Relaxed structures from a DFT study of Cu substituting for Ni at the (111) twin boundary in MnP-type NiSi

They can include metastable forms and reference structures, such as a clean host or a free molecule. Learned potentials proposed many of the starting structures, and made any amorphous part.

A bicrystal and its third vector (CuNi119Si120), relaxed in r2SCAN:
240
Lattice="10.3848 6.2326 -0.0022 -7.9396 6.2326 0.0038 -0.0083 0.0048 25.4248" pbc="T T T"
Ni 0.096 1.311 -0.001
Ni -0.796 5.012 0
Ni -1.735 7.545 0
Ni 4.373 7.544 -0.001
Ni 3.481 11.244 0
Si -4.028 7.245 1.136
Si 2.078 7.244 1.132
Si 8.187 7.245 1.133
Ni 2.178 2.553 1.296
Si -0.037 3.244 1.299
Si -2.482 4.264 1.336
Si 3.625 4.262 1.331
Ni 0.346 8.785 1.298
Ni 6.455 8.786 1.299
Si -1.868 9.477 1.3
Si 4.239 9.475 1.298
Si 1.793 10.496 1.332
Ni -4.703 5.041 1.536
Ni 1.404 5.041 1.539
Ni 7.512 5.042 1.536
Si -6.442 6.581 1.653
Si -0.334 6.581 1.651
Si 5.774 6.582 1.65
Ni -2.556 6.247 2.49
Ni 3.552 6.246 2.482
Ni 9.66 6.247 2.485
Ni -1.699 2.527 2.762
Ni -3.53 8.759 2.763
Ni 2.577 8.759 2.758
Si 2.137 2.174 3.498
Si 0.305 8.407 3.501
Si 6.414 8.406 3.501
Ni 0.426 3.694 3.665
Ni -1.405 9.926 3.668
Ni 4.702 9.925 3.663
Si -4.294 5.478 3.8
Si 1.816 5.48 3.801
Si 7.924 5.48 3.799
Si -1.826 4.499 3.89
Si 4.283 4.499 3.885
Si 2.451 10.731 3.885
Ni -6.523 6.242 4.002
Ni -0.413 6.241 4.001
Ni 5.695 6.241 3.999
Si -0.307 1.535 4.248
Si -2.135 7.767 4.25
Si 3.969 7.764 4.245
Ni -4.39 7.478 4.988
Ni 1.714 7.478 4.991
Ni 7.823 7.48 4.992
Ni -3.546 3.741 5.244
Ni 2.565 3.739 5.237
Ni 0.733 9.972 5.24
Si 0.304 3.438 5.95
Si 4.577 9.66 5.947
Si -1.525 9.668 5.955
Ni -1.401 4.967 6.17
Ni 4.707 4.966 6.164
Ni 2.874 11.197 6.17
Si -6.119 6.732 6.303
Si -0.01 6.733 6.316
Si 6.1 6.728 6.313
Si -3.651 5.733 6.395
Si 2.45 5.728 6.393
Si 8.562 5.732 6.39
Ni -0.433 1.268 6.54
Ni -2.265 7.498 6.545
Ni 3.843 7.493 6.534
Si -2.138 2.799 6.754
Si 3.971 2.798 6.751
Si 2.139 9.027 6.752
Ni 1.711 2.497 7.457
Ni -0.12 8.724 7.469
Ni 5.986 8.72 7.462
Ni -5.374 4.971 7.702
Ni 0.727 4.984 7.719
Ni 6.841 4.982 7.713
Si -1.534 4.701 8.461
Si 4.582 4.691 8.455
Si 2.752 10.931 8.459
Ni -3.262 6.223 8.729
Ni 2.857 6.213 8.711
Ni 8.969 6.224 8.706
Si -0.001 1.736 8.824
Si -5.491 6.976 8.84
Si -1.841 7.959 8.823
Si 4.271 7.952 8.815
Si 0.631 6.984 8.904
Si 6.739 6.982 8.9
Ni -2.257 2.537 9.04
Ni 3.844 2.533 9.044
Ni 2.022 8.767 9.04
Si -3.972 4.051 9.207
Si 2.135 4.053 9.209
Si 0.318 10.293 9.209
Ni 5.988 3.706 9.933
Ni 4.143 9.922 9.933
Ni -0.141 3.712 9.952
Ni -7.187 6.232 10.223
Ni -1.101 6.214 10.222
Ni 5.006 6.209 10.211
Si -3.305 5.84 11.077
Si 2.785 5.877 11.065
Si 8.897 5.884 11.056
Cu -5.06 7.438 11.235
Ni 1.042 7.418 11.168
Ni 7.147 7.414 11.162
Si 0.589 1.99 11.372
Si -1.813 2.993 11.419
Si 4.355 3.057 11.421
Ni -4.022 3.66 11.413
Ni 2.102 3.662 11.414
Si -1.179 8.198 11.373
Si 4.919 8.182 11.378
Si 2.483 9.218 11.413
Ni 0.27 9.911 11.414
Si -5.787 5.146 11.595
Si 0.372 5.218 11.583
Si 6.475 5.216 11.576
Ni -1.058 1.223 12.724
Ni -1.927 4.921 12.736
Ni 4.177 4.937 12.744
Ni -2.88 7.459 12.703
Ni 3.231 7.452 12.719
Ni 2.341 11.15 12.722
Si 6.466 5.228 13.844
Si -5.748 5.24 13.859
Si 0.355 5.225 13.85
Si -1.809 2.988 14.029
Si 4.3 2.989 14.022
Ni -4.024 3.687 14.015
Ni 2.085 3.682 14.018
Si -1.195 8.203 14.048
Si 4.916 8.208 14.05
Si 2.468 9.22 14.018
Ni 0.252 9.914 14.015
Si 0.64 1.971 14.05
Ni -5.071 7.429 14.296
Ni 1.028 7.427 14.26
Ni 7.137 7.428 14.264
Si -3.334 5.892 14.366
Si 2.763 5.89 14.377
Si 8.877 5.886 14.367
Ni -7.229 6.224 15.211
Ni -1.118 6.222 15.204
Ni 4.988 6.223 15.195
Ni -0.144 3.71 15.479
Ni 5.962 3.709 15.471
Ni 4.13 9.945 15.473
Si -3.982 4.061 16.22
Si 2.128 4.062 16.222
Si 0.296 10.294 16.219
Ni -2.269 2.543 16.393
Ni 3.84 2.543 16.394
Ni 2.008 8.775 16.388
Si -5.496 6.992 16.542
Si 0.616 6.99 16.523
Si 6.723 6.99 16.521
Si -0.02 1.738 16.607
Si -1.849 7.97 16.603
Si 4.258 7.972 16.603
Ni -3.266 6.23 16.715
Ni 2.846 6.229 16.721
Ni 8.952 6.227 16.716
Si -1.541 4.704 16.968
Si 4.57 4.703 16.966
Si 2.737 10.934 16.967
Ni -5.391 4.989 17.714
Ni 0.716 4.991 17.71
Ni 6.825 4.991 17.704
Ni 1.696 2.5 17.964
Ni -0.134 8.731 17.96
Ni 5.974 8.73 17.96
Si -2.151 2.806 18.677
Si 3.957 2.807 18.678
Si 2.125 9.038 18.674
Ni -0.447 1.273 18.893
Ni -2.279 7.507 18.891
Ni 3.83 7.506 18.888
Si -3.669 5.741 19.033
Si 2.438 5.74 19.034
Si 8.547 5.74 19.029
Si -6.131 6.739 19.117
Si -0.024 6.74 19.111
Si 6.086 6.739 19.11
Ni -1.416 4.975 19.255
Ni 4.693 4.976 19.251
Ni 2.861 11.207 19.255
Si 0.289 3.443 19.473
Si -1.541 9.676 19.47
Si 4.566 9.673 19.471
Ni -3.56 3.75 20.186
Ni 2.549 3.75 20.186
Ni 0.718 9.981 20.185
Ni -4.408 7.487 20.44
Ni 1.699 7.488 20.434
Ni 7.807 7.488 20.434
Si -0.322 1.543 21.178
Si -2.152 7.776 21.176
Si 3.955 7.776 21.177
Ni -6.537 6.251 21.429
Ni -0.429 6.251 21.424
Ni 5.679 6.251 21.424
Si -1.841 4.509 21.54
Si 4.267 4.509 21.539
Si 2.436 10.741 21.539
Si -4.308 5.489 21.626
Si 1.8 5.49 21.624
Si 7.908 5.489 21.62
Ni 0.41 3.703 21.759
Ni -1.422 9.936 21.757
Ni 4.686 9.936 21.757
Si 2.12 2.183 21.924
Si 0.289 8.416 21.924
Si 6.397 8.416 21.924
Ni -1.715 2.537 22.668
Ni -3.546 8.769 22.669
Ni 2.562 8.769 22.665
Ni -2.572 6.257 22.943
Ni 3.537 6.256 22.941
Ni 9.645 6.256 22.941
Si -6.458 6.591 23.778
Si -0.351 6.59 23.774
Si 5.758 6.591 23.774
Ni -4.72 5.05 23.889
Ni 1.388 5.051 23.885
Ni 7.496 5.05 23.881
Ni 2.162 2.562 24.126
Si -0.054 3.254 24.125
Si -2.499 4.273 24.093
Si 3.609 4.272 24.091
Ni 0.33 8.795 24.126
Ni 6.439 8.795 24.127
Si -1.885 9.486 24.125
Si 4.223 9.486 24.124
Si 1.777 10.505 24.091
Si -4.045 7.254 24.295
Si 2.062 7.254 24.291
Si 8.171 7.254 24.292
Ni 5.305 5.017 25.421

A bicrystal and its third vector (CuNi39Si40), relaxed in r2SCAN:
80
Lattice="6.1081 0 -0.0062 -1.8314 6.2326 0.0048 -0.0256 0.0119 25.4602" pbc="T T T"
Si 3.914 1.011 1.131
Ni 2.181 2.552 1.295
Si -0.035 3.241 1.297
Si 3.628 4.263 1.332
Ni 1.408 5.039 1.533
Si 1.501 0.348 1.649
Ni 5.387 0.014 2.485
Ni 4.411 2.526 2.758
Si 2.14 2.175 3.498
Ni 0.429 3.693 3.66
Si 1.817 5.48 3.798
Si 4.284 4.498 3.885
Ni 1.42 0.009 3.998
Si -0.304 1.534 4.247
Ni 3.55 1.247 4.987
Ni 2.563 3.742 5.239
Si 0.299 3.437 5.944
Ni -1.405 4.97 6.17
Si 1.82 0.503 6.301
Si 2.454 5.733 6.397
Ni 5.671 1.268 6.542
Si 3.969 2.802 6.753
Ni 1.707 2.502 7.458
Ni 0.731 4.974 7.707
Si 4.57 4.705 8.457
Ni 2.842 6.224 8.739
Si 2.448 0.75 8.834
Si -0.007 1.729 8.825
Ni 3.842 2.539 9.046
Si 2.134 4.059 9.218
Ni -0.138 3.708 9.935
Ni -1.074 6.231 10.215
Si 2.815 5.844 11.094
Cu 2.873 1.203 11.232
Si 0.574 1.978 11.378
Si 4.329 3.073 11.444
Ni 2.085 3.654 11.428
Si 0.316 5.153 11.614
Ni 5.023 1.238 12.732
Ni 4.163 4.943 12.798
Si 0.335 5.261 13.881
Ni 2.05 3.7 14.044
Si 0.609 1.985 14.076
Si 4.266 2.996 14.061
Ni 2.837 1.213 14.328
Si 2.741 5.909 14.403
Ni -1.149 6.239 15.238
Ni -0.177 3.729 15.5
Si 2.096 4.074 16.251
Ni 3.812 2.558 16.431
Si 2.411 0.775 16.572
Si -0.048 1.757 16.633
Ni 4.643 0.014 16.743
Si 4.537 4.718 16.998
Ni 0.687 5.004 17.743
Ni 1.665 2.516 17.998
Si 3.926 2.825 18.712
Ni 5.628 1.291 18.921
Si 1.776 0.523 19.146
Si 2.407 5.756 19.065
Ni -1.448 4.993 19.288
Si 0.257 3.46 19.506
Ni 2.516 3.765 20.219
Ni 3.499 1.272 20.469
Si -0.353 1.559 21.211
Ni 1.371 0.033 21.459
Si 4.236 4.523 21.572
Si 1.769 5.505 21.659
Ni 0.379 3.719 21.793
Si 2.089 2.199 21.959
Ni 4.363 2.551 22.7
Ni 5.338 0.039 22.974
Si 1.451 0.372 23.808
Ni 1.357 5.064 23.922
Si 3.577 4.287 24.125
Ni 2.131 2.577 24.16
Si -0.085 3.267 24.16
Si 3.863 1.035 24.326
Ni 0.076 1.322 25.457
Ni -0.819 5.023 25.459
